DFT results

r²SCAN+rVV10 with HSE06 band edges predicts that NaScO2 (0001) (R-3m) on a SrCu2O2 (100) (I41/amd) substrate has a valence offset (film less substrate) of -2.17 eV and a conduction offset (film less substrate) of 0.52 eV.
r²SCAN+rVV10 with HSE06 band edges predicts that CdGeAs2 (101) (I-42d) on a ZrSiO4 (100) (I41/amd) substrate has a valence offset (film less substrate) of 4.23 eV and a conduction offset (film less substrate) of -1.80 eV.
r²SCAN+rVV10 with HSE06 band edges gives Si3N4 (0001) (P63/m) on a GaSe (0001) (P63/mmc) substrate a valence offset (film less substrate) of 0.05 eV and a conduction offset (film less substrate) of 4.05 eV.
r²SCAN+rVV10 with HSE06 band edges gives GeSe (100) (Pnma) on an Al2O3 (01-12) (R-3c) substrate a valence offset (film less substrate) of 3.43 eV and a conduction offset (film less substrate) of -3.43 eV.